We ran r²SCAN+rVV10, against HSE06's band edges on interstitial H in AgZnGaTe3 in C2221 and found that its donor energy level below the bottom of the conduction band is 0.72 eV, its acceptor energy level E$_{A}$ measured from the top of the valence band is 0.74 eV, its depth of the defect's deepest level from the nearer band edge is 0.72 eV and its H⁺ interstitial formation energy at the valence band edge is 1.20 eV.
We ran a hydrogen-like model (on r²SCAN's band mass) on In replacing Cd (In$_{Cd}$) in MgCd$_{5}$Sn$_{6}$As$_{12}$ in C2, No. 5 (remark: a hydrogen-like estimate) and found that its donor energy level below the bottom of the conduction band is 0.00 eV and its depth of the defect's deepest level from the nearer band edge is 0.00 eV.
When a H interstitial defect (H$_{i}$) in Mg$_{5}$Bi$_{2}$Te$_{2}$ in I$\bar{4}$2d, No. 122 is calculated with r²SCAN+rVV10, against HSE06's band edges, the donor energy level below the bottom of the conduction band is 1.00 eV, the acceptor energy level E$_{A}$ measured from the top of the valence band is 0.58 eV, the depth of the defect's deepest level from the nearer band edge is 0.58 eV and the H⁺ interstitial formation energy at the valence band edge is 0.90 eV.
When a H interstitial defect (H$_{i}$) in Al$_{2}$SbAs in P3m1, No. 156 is calculated with r²SCAN+rVV10, against HSE06's band edges, the donor energy level below the bottom of the conduction band is 0.75 eV, the acceptor energy level E$_{A}$ measured from the top of the valence band is 0.27 eV, the depth of the defect's deepest level from the nearer band edge is 0.27 eV and the H⁺ interstitial formation energy at the valence band edge is 1.65 eV.
When Sr on Ca's site in CaInS2Cl in P3m1 is calculated with r²SCAN+rVV10, against HSE06's band edges (remark: relaxed again to a c axis 7% shorter than its try's), the donor energy level below the bottom of the conduction band is 2.02 eV and the depth of the defect's deepest level from the nearer band edge is 0.38 eV.
When N on O's site in Hf3Zr3Ta2O6N2S8 in P1 is calculated with r²SCAN, against HSE06's band edges, the donor energy level below the bottom of the conduction band is 2.25 eV, the acceptor energy level E$_{A}$ measured from the top of the valence band is 0.84 eV, the depth of the defect's deepest level from the nearer band edge is 0.84 eV, the defect-related photoluminescence (PL) peak energy is 2.13 eV and the classical capture barrier is 2.51 eV.
When N replacing O (N$_{O}$) in La$_{2}$Pt$_{2}$O$_{7}$ in Fd$\bar{3}$m, No. 227 is calculated with r²SCAN, against HSE06's band edges, the donor energy level below the bottom of the conduction band is 1.83 eV, the acceptor energy level E$_{A}$ measured from the top of the valence band is 2.02 eV, the depth of the defect's deepest level from the nearer band edge is 0.67 eV, the acceptor-related emission peak energy is 1.64 eV and the classical capture barrier is 1.76 eV.
We ran r²SCAN+rVV10, against HSE06's band edges on a H interstitial defect (H$_{i}$) in CuHgBeAlTe$_{4}$ in I$\bar{4}$, No. 82 and found that its donor energy level below the bottom of the conduction band is 1.40 eV, its acceptor energy level E$_{A}$ measured from the top of the valence band is 0.35 eV, its depth of the defect's deepest level from the nearer band edge is 0.35 eV and its H⁺ interstitial formation energy at the valence band edge is 1.41 eV.
When a H interstitial defect (H$_{i}$) in Mo$_{3}$As$_{5}$Te$_{2}$ in I4/mmm, No. 139 is calculated with a hydrogen-like model (on r²SCAN+rVV10's band mass) (remark: a hydrogen-like estimate), the donor energy level below the bottom of the conduction band is 0.01 eV and the depth of the defect's deepest level from the nearer band edge is 0.01 eV.
We ran r²SCAN, against HSE06's band edges on a H interstitial defect (H$_{i}$) in Y$_{2}$(CN$_{2}$)$_{3}$ in C2/m, No. 12 and found that its donor energy level below the bottom of the conduction band is 1.21 eV, its depth of the defect's deepest level from the nearer band edge is 1.21 eV, its acceptor energy level E$_{A}$ measured from the top of the valence band is 2.35 eV and its H⁺ interstitial formation energy at the valence band edge is -0.64 eV.
When a H interstitial defect (H$_{i}$) in CuTaS$_{3}$ in P$\bar{1}$, No. 2 is calculated with a hydrogen-like model (on r²SCAN's band mass) (remark: a hydrogen-like estimate), the donor energy level below the bottom of the conduction band is 0.00 eV and the depth of the defect's deepest level from the nearer band edge is 0.00 eV.
When interstitial H in Ba3V2O8 in R-3m is calculated with r²SCAN, against HSE06's band edges, the donor energy level below the bottom of the conduction band is 1.30 eV, the acceptor energy level E$_{A}$ measured from the top of the valence band is 4.49 eV, the depth of the defect's deepest level from the nearer band edge is 1.30 eV and the H⁺ interstitial formation energy at the top of the valence band (chemical potential from H$_{2}$ gas) is -2.27 eV.
We ran r²SCAN+rVV10, against HSE06's band edges on a H interstitial defect (H$_{i}$) in Zn$_{2}$Be$_{8}$PoTe$_{9}$ in Pm, No. 6 and found that its donor energy level below the bottom of the conduction band is 1.71 eV, its acceptor energy level E$_{A}$ measured from the top of the valence band is 0.25 eV, its depth of the defect's deepest level from the nearer band edge is 0.25 eV and its H⁺ interstitial formation energy at the valence band edge is 1.77 eV.
We ran r²SCAN+rVV10, against HSE06's band edges on P on S's site in Rb2Zn3S4 in Ibam and found that its donor energy level below the bottom of the conduction band is 2.80 eV, its dopant acceptor level above the VBM is 1.54 eV and its depth of the defect's deepest level from the nearer band edge is 1.54 eV.
We ran r²SCAN, against HSE06's band edges on F on O's site in MgHf(BO3)2 in R-3 and found that its donor energy level below the bottom of the conduction band is 1.35 eV and its depth of the deepest fluorine defect level is 1.35 eV.
When Sb replacing Te (Sb$_{Te}$) in Mg$_{2}$TeSe in I$\bar{4}$2d, No. 122 is calculated with r²SCAN+rVV10, against HSE06's band edges, the donor energy level below the bottom of the conduction band is 2.45 eV, the acceptor energy level E$_{A}$ measured from the top of the valence band is 1.51 eV, the depth of the defect's deepest level from the nearer band edge is 1.51 eV, the acceptor-related emission peak energy is 1.29 eV and the classical capture barrier is 0.88 eV.
When Ni replacing Cu (Ni$_{Cu}$) in CuMg$_{3}$AlTe$_{5}$ in P1, No. 1 is calculated with r²SCAN+rVV10, against HSE06's band edges, the donor energy level below the bottom of the conduction band is 1.91 eV, the acceptor energy level E$_{A}$ measured from the top of the valence band is 2.06 eV, the depth of the defect's deepest level from the nearer band edge is 0.76 eV, the acceptor-related emission peak energy is 1.73 eV and the classical capture barrier is 4.04 eV.
We ran r²SCAN, against HSE06's band edges on C replacing N (C$_{N}$) in Li$_{5}$ZnNbN$_{4}$ in Pmmn, No. 59 and found that its donor energy level below the bottom of the conduction band is 2.98 eV, its acceptor energy level E$_{A}$ measured from the top of the valence band is 1.62 eV, its depth of the defect's deepest level from the nearer band edge is 1.62 eV, its acceptor-related emission peak energy is 1.68 eV and its classical capture barrier is 1.30 eV.
We ran r²SCAN, against HSE06's band edges on a H interstitial defect (H$_{i}$) in AgCu$_{3}$I$_{4}$ in I$\bar{4}$2m, No. 121 and found that its donor energy level below the bottom of the conduction band is 2.45 eV, its acceptor energy level E$_{A}$ measured from the top of the valence band is 1.09 eV, its depth of the defect's deepest level from the nearer band edge is 1.09 eV and its H⁺ interstitial formation energy at the valence band edge is 1.47 eV.
We ran r²SCAN, against HSE06's band edges on interstitial K in SrYScO4 in Pnma and found that its donor energy level below the bottom of the conduction band is 0.66 eV and its depth of the defect's deepest level from the nearer band edge is 0.66 eV.
When a Cu interstitial defect (Cu$_{i}$) in reidite-type HfSiO$_{4}$ is calculated with r²SCAN, against HSE06's band edges, the donor energy level below the bottom of the conduction band is 1.04 eV, the acceptor energy level E$_{A}$ measured from the top of the valence band is 5.76 eV and the depth of the defect's deepest level from the nearer band edge is 2.36 eV.
When a H interstitial defect (H$_{i}$) in HoZnPO in P4/nmm, No. 129 is calculated with r²SCAN, against HSE06's band edges (remark: 4f levels left out), the donor energy level below the bottom of the conduction band is 0.97 eV, the depth of the defect's deepest level from the nearer band edge is 0.97 eV and the acceptor energy level E$_{A}$ measured from the top of the valence band is 1.02 eV.
We ran r²SCAN, against HSE06's band edges on Ba replacing K (Ba$_{K}$) in K$_{2}$AcF$_{5}$ in Cmcm, No. 63 and found that its donor energy level below the bottom of the conduction band is 1.02 eV and its depth of the defect's deepest level from the nearer band edge is 1.02 eV.
We ran r²SCAN, against HSE06's band edges on Sb replacing Te (Sb$_{Te}$) in SiTe$_{2}$ in I$\bar{4}$2d, No. 122 and found that its donor energy level below the bottom of the conduction band is 1.62 eV, its acceptor energy level E$_{A}$ measured from the top of the valence band is 1.66 eV, its depth of the defect's deepest level from the nearer band edge is 0.64 eV, its acceptor-related emission peak energy is 1.43 eV and its classical capture barrier is 2.14 eV.
We ran r²SCAN+rVV10, against HSE06's band edges on a H interstitial defect (H$_{i}$) in Cu$_{2}$IBr in I$\bar{4}$2d, No. 122 and found that its donor energy level below the bottom of the conduction band is 2.22 eV, its acceptor energy level E$_{A}$ measured from the top of the valence band is 1.21 eV, its depth of the defect's deepest level from the nearer band edge is 1.21 eV and its H⁺ interstitial formation energy at the valence band edge is 1.02 eV.
We ran r²SCAN, against HSE06's band edges on K replacing Ba (K$_{Ba}$) in Ba$_{3}$H$_{5}$I in Cmcm, No. 63 and found that its donor energy level below the bottom of the conduction band is 1.75 eV, its depth of the defect's deepest level from the nearer band edge is 1.72 eV and its dopant acceptor level above the VBM is 1.72 eV.
We ran r²SCAN, against HSE06's band edges on a H interstitial defect (H$_{i}$) in Cu$_{2}$ZnSiTe$_{4}$ in Pna2$_{1}$, No. 33 and found that its donor energy level below the bottom of the conduction band is 1.01 eV, its acceptor energy level E$_{A}$ measured from the top of the valence band is 0.33 eV, its depth of the defect's deepest level from the nearer band edge is 0.33 eV and its H⁺ interstitial formation energy at the valence band edge is 1.43 eV.
We ran r²SCAN, against HSE06's band edges on interstitial H in Be4Si3BC3N in R3m and found that its donor energy level below the bottom of the conduction band is 1.12 eV, its acceptor energy level E$_{A}$ measured from the top of the valence band is 0.23 eV, its depth of the defect's deepest level from the nearer band edge is 0.23 eV and its H⁺ interstitial formation energy at the valence band edge is 2.40 eV.
When a H interstitial defect (H$_{i}$) in Sc$_{2}$CF$_{2}$ in P$\bar{3}$m1, No. 164 is calculated with r²SCAN+rVV10, against HSE06's band edges, the donor energy level below the bottom of the conduction band is 0.30 eV, the acceptor energy level E$_{A}$ measured from the top of the valence band is 1.56 eV, the depth of the defect's deepest level from the nearer band edge is 0.30 eV and the H⁺ interstitial formation energy at the valence band edge is -0.06 eV.
We ran r²SCAN, against HSE06's band edges on K on Ba's site in Ba3PtZrSe4S2 in Cc and found that its donor energy level below the bottom of the conduction band is 2.02 eV, its acceptor energy level E$_{A}$ measured from the top of the valence band is 0.37 eV, its depth of the defect's deepest level from the nearer band edge is 0.37 eV, its acceptor-related emission peak energy is 1.52 eV and its classical capture barrier is 1.58 eV.
When a H interstitial defect (H$_{i}$) in anti-Ruddlesden-Popper Sr$_{4}$Sb$_{2}$O in I4/mmm, No. 139 is calculated with r²SCAN, against HSE06's band edges, the donor energy level below the bottom of the conduction band is 0.99 eV, the acceptor energy level E$_{A}$ measured from the top of the valence band is 0.58 eV, the depth of the defect's deepest level from the nearer band edge is 0.58 eV and the H⁺ interstitial formation energy at the valence band edge is 0.84 eV.
We ran r²SCAN, against HSE06's band edges on a H interstitial defect (H$_{i}$) in kesterite-type Cu$_{2}$ZnSiSe$_{4}$ and found that its donor energy level below the bottom of the conduction band is 1.03 eV, its acceptor energy level E$_{A}$ measured from the top of the valence band is 0.89 eV, its depth of the defect's deepest level from the nearer band edge is 0.89 eV and its H⁺ interstitial formation energy at the valence band edge is 1.09 eV.